Calculated properties

Within rev-vdW-DF2 with HSE06 band edges, substitutional sodium on the gallium site in α-Ga2O3 (with the pure elements as reservoirs) (remark: not checked against measurements) is found to have a formation energy with Fermi level in mid gap of 3.66 eV and a most stable charge with Fermi level in mid gap of -2 e.
Within DFT-HSE06, substitutional barium on the gallium site in cubic GaAs (with the pure elements as reservoirs) (remark: not checked against measurements) is found to have a formation energy with Fermi level in mid gap of 1.89 eV, a most stable charge with Fermi level in mid gap of -1 e, a formation energy with Fermi level at valence band top (charge 0) of 1.96 eV and a formation energy with Fermi level at valence band top (charge -1) of 2.57 eV.